| Formula | Symmetry | Theory | Remark | Enthalpy of formation [eV per atom] | observed |
|---|---|---|---|---|---|
| cubic perovskite CdTiO3 | Pm-3m | SevenNet-0 (machine-learned potential) | - | -2.11 | CdTiO3 (phase not stated): formation enthalpy -1231.8 kJ/mol (298 K) |
| orthorhombic K$_2$InNiP$_2$ | Cmce, No. 64 | GGA-PBE | - | -0.26 | - |
| trigonal SnGe$_2$SiO$_8$ | P3m1, No. 156 | r²SCAN | doubtful: it includes the strain energy of another functional's geometry | -1.89 | - |
| Nb4SeTe7 | Pm | r²SCAN | doubtful: it includes the strain energy of another functional's geometry | -0.58 | - |
| trigonal Hg$_6$S$_5$Se | P3m1, No. 156 | r²SCAN | doubtful: it includes the strain energy of another functional's geometry | -0.25 | - |
| tetragonal Cu$_2$NiPbS$_4$ | I$\bar{4}$, No. 82 | GGA-PBEsol | - | -0.28 | - |
| Na2MnO2F | C2/m | PBE+U | - | -2.33 | - |
| hexagonal HfSiC$_2$ | P6$_3$mc, No. 186 | PET-MAD-S 1.6 (machine-learned potential) | - | -0.20 | - |
| tetragonal ZrGeSi$_4$N$_8$ | I$\bar{4}$, No. 82 | PET-OMat-S (machine-learned potential) | - | -0.89 | - |
| monoclinic Li$_2$NiHfS$_4$ | P2/m, No. 10 | GGA-PBEsol | - | -1.17 | - |
| tetragonal Al$_5$N$_4$As | I$\bar{4}$, No. 82 | PET-MAD-S 1.6+D3(BJ) (machine-learned potential) | - | -1.22 | - |
| cubic V$_4$Ni$_4$PbSi$_3$ | P$\bar{4}$3m, No. 215 | r²SCAN | doubtful: it includes the strain energy of another functional's geometry | -0.21 | - |